When the (11-20) surface of NaLiBe2As2 (P-3m1) (3.8 Å film) is calculated with LDA, the conduction band minimum below the vacuum level is 2.84 eV.
We ran PBEsol on the Cd₂CsKSb₂(112̄0) surface (#164) (film 4.8 angstroms in thickness) and found that its conduction band minimum below the vacuum level is 2.23 eV.
When the Cl₆MgMnRb(100) surface (#5) (film 13.0 angstroms in thickness) is calculated with HSE06, the conduction band minimum below the vacuum level is 6.07 eV.
When the Cd₂Mg₂S₅Zn(100) surface (#44) (film 6.0 angstroms in thickness) is calculated with PBEsol, the conduction band minimum below the vacuum level is 3.83 eV.